Computed values

SnTaHf(001) surface (#139) (Hf termination above Sn) was studied in DFT-r2SCAN, where its mean of the two principal surface stresses (tension positive) equals -1.9 N/m.
Within DFT-r2SCAN, Ir<sub>3</sub>Ba<sub>4</sub>O<sub>10</sub>(010) surface (#64) (O termination above Ba and Ir) is found to have a mean of the two principal surface stresses (tension positive) of 0.9 N/m.
Pd<sub>3</sub>Ni(102) surface (#123) (Pd termination above NiPd) was studied in DFT-r2SCAN, where its mean of the two principal surface stresses (tension positive) equals 1.8 N/m.
AlFeCo<sub>2</sub>(110) surface (#123) (AlFeCo2 termination above AlFeCo2) was studied in DFT-r2SCAN, where its mean of the two principal surface stresses (tension positive) equals 1.9 N/m.
Within DFT-r2SCAN, PdScY(100) surface (#62) (Pd termination above Sc) is found to have a mean of the two principal surface stresses (tension positive) of 0.8 N/m.
Within r2SCAN+rVV10, ZrSc<sub>3</sub>Sb<sub>4</sub>(201) surface (#65) (ZrSc3Sb4 termination above ZrSc3Sb4) is found to have a mean of the two principal surface stresses (tension positive) of 1.6 N/m.
Within DFT-r2SCAN, the (0001) surface of Ti3IrPtIn3 (P-6) (ending in half a plane of Ti over IrPtIn3) is found to have a mean of the two principal surface stresses (tension positive) of 0.6 N/m.
Sc<sub>5</sub>SbTe<sub>5</sub>(010) surface (#12) (Sc<sub>5</sub>SbTe<sub>5</sub> termination above Sc<sub>5</sub>SbTe<sub>5</sub>) was studied in r2SCAN+rVV10, where its mean of the two principal surface stresses (tension positive) equals 1.1 N/m.
Within DFT-r2SCAN, the (211) surface of A15 V3As (Pm-3n) (ending in V over VAs) is found to have a mean of the two principal surface stresses (tension positive) of 1.9 N/m.
Within DFT-r2SCAN, IrLiB(010) surface (#70) (half a plane of Li termination above B) is found to have a mean of the two principal surface stresses (tension positive) of 2.1 N/m.
Within DFT-r2SCAN, NiCo<sub>2</sub>V(10-11) surface (#166) (half a plane of Ni termination above 2 Co) is found to have a mean of the two principal surface stresses (tension positive) of 1.6 N/m.
Al<sub>3</sub>Ni<sub>2</sub>La<sub>5</sub>(110) surface (#63) (La termination above La<sub>2</sub>Al) was studied in DFT-r2SCAN, where its mean of the two principal surface stresses (tension positive) equals 1.0 N/m.
Within DFT-r2SCAN, the (111) surface of NiRuGa2 (P4/mmm) (ending in NiRuGa2 over NiRuGa2) is found to have a mean of the two principal surface stresses (tension positive) of 4.4 N/m.
Within DFT-r2SCAN, the (10-10) surface of ZrPtAl (P-62m) (ending in Zr over Pt) is found to have a mean of the two principal surface stresses (tension positive) of 1.4 N/m.
Within DFT-r2SCAN, Sn<sub>4</sub>AuNi<sub>2</sub>(0001) surface (#166) (Sn termination above Ni) is found to have a mean of the two principal surface stresses (tension positive) of 1.4 N/m.
InPt<sub>2</sub>Sc<sub>2</sub>(201) surface (#127) (Pt termination above Sc) was studied in DFT-r2SCAN, where its mean of the two principal surface stresses (tension positive) equals 1.1 N/m.
Within DFT-r2SCAN, WTa<sub>3</sub>(110) surface (#63) (2 Ta termination above TaW) is found to have a mean of the two principal surface stresses (tension positive) of 3.2 N/m.
D03 triiron silicide(110) surface (Fe<sub>3</sub>Si termination above Fe<sub>3</sub>Si) was studied in DFT-r2SCAN, where its mean of the two principal surface stresses (tension positive) equals 1.9 N/m.
Within r2SCAN+rVV10, VSe<sub>4</sub>(010) surface (#15) (Se termination above 2 Se) is found to have a mean of the two principal surface stresses (tension positive) of 0.0 N/m.
CrYB<sub>4</sub>(100) surface (#55) (B (out of YCrB<sub>2</sub>) termination above B, YCrB (out of YCrB<sub>2</sub>) and B) was studied in DFT-r2SCAN, where its mean of the two principal surface stresses (tension positive) equals 1.0 N/m.
Within DFT-r2SCAN, the (110) surface of NdRh3C (Pm-3m) (ending in half a plane of Rh over NdRhC) is found to have a mean of the two principal surface stresses (tension positive) of 2.1 N/m.
A (10-11) slab of cesium nonachlorodithallate(III) (Cs<sub>3</sub>Tl<sub>2</sub>Cl<sub>9</sub>) (#167) (Cl (out of CsCl<sub>3</sub>) termination above CsCl<sub>2</sub> (out of CsCl<sub>3</sub>) and Tl) was studied in r2SCAN+rVV10, where its mean of the two principal surface stresses (tension positive) equals 0.1 N/m.
SmK<sub>2</sub>P<sub>2</sub>S<sub>7</sub>(001) surface (#5) (K termination above S) was studied in r2SCAN+rVV10 (remark: 4f levels left out), where its mean of the two principal surface stresses (tension positive) equals 0.0 N/m.
Within DFT-r2SCAN, Ga<sub>3</sub>Pd<sub>2</sub>La(0001) surface (#191) (half a plane of Ga termination above LaPd<sub>2</sub>) is found to have a mean of the two principal surface stresses (tension positive) of 1.0 N/m.
AlTa<sub>2</sub>C MAX phase(10-11) surface (#194) (half a plane of C termination above Al) was studied in DFT-r2SCAN, where its mean of the two principal surface stresses (tension positive) equals 1.6 N/m.
Within DFT-r2SCAN, NbTiN<sub>2</sub>(100) surface (#123) (half a plane of NbN termination above TiN) is found to have a mean of the two principal surface stresses (tension positive) of 2.7 N/m.
Within DFT-r2SCAN, the (010) surface of Ti3C2N (Immm) (ending in Ti3C2N over Ti3C2N) is found to have a mean of the two principal surface stresses (tension positive) of 3.4 N/m.
Cr<sub>2</sub>Mn<sub>3</sub>Te<sub>8</sub>(0001) surface (#164) (half a plane of Cr termination above 3 Te) was studied in r2SCAN+rVV10, where its mean of the two principal surface stresses (tension positive) equals 0.5 N/m.
Within r2SCAN+rVV10, beta-tellurium dioxide(021) surface (#61) (O termination above Te) is found to have a mean of the two principal surface stresses (tension positive) of 0.2 N/m.
The (110) surface of Sr4Ca5 (I4/mmm) (ending in Sr2Ca over 3 Ca) was studied in DFT-r2SCAN, where its mean of the two principal surface stresses (tension positive) equals 0.1 N/m.
Ru<sub>6</sub>Nb<sub>7</sub>B<sub>8</sub>(11-20) surface (#175) (Nb termination above NbB) was studied in DFT-r2SCAN, where its mean of the two principal surface stresses (tension positive) equals 2.9 N/m.
The (310) surface of skutterudite IrP3 (Im-3) (ending in half a plane of Ir over P) was studied in DFT-r2SCAN, where its mean of the two principal surface stresses (tension positive) equals -0.3 N/m.